| Formula | Symmetry | Case | Method | Remark | Result |
|---|---|---|---|---|---|
| (001) TiGdO3 surface | Pnma | 8.0 Å thin film | DFT-r2SCAN | doubtful: it includes the strain energy of another functional's geometry | E_surf 1.23 J/m2 |
| CuPt2Y | P4/mmm | neutral V_Cu, 32-site supercell, all Δμ = 0 relative to the elemental phases | DFT-r2SCAN | doubtful | ΔEf 0.72 eV |
| InSbS4 | P2/m | - | rev-vdW-DF2 | - | E_f -0.36 eV per atom |
| (001) sodium hexafluoroscandate surface | P21/c | 16.2 Å thin film | DFT-HSE06 | - | VBM depth below vacuum 9.06 eV |
| (110) ZnCa surface | Pm-3m | 15.3 Å thin film | DFT-HSE06 | - | E_vac − EF 3.11 eV |
| Sc2FeAl4Si2 | I4/mmm | neutral Sc vacancy, 36-atom cell, from the pure elements | r2SCAN+rVV10 | - | ΔEf 3.52 eV |
| (001) Mo8TaTi3 surface | Immm | 4.8 Å thin film | DFT-HSE06 | - | E_vac − EF 3.74 eV |
| (001) AgYS2 surface | C2/m | 12.2 Å thin film | TASK | - | electron affinity χ 3.54 eV |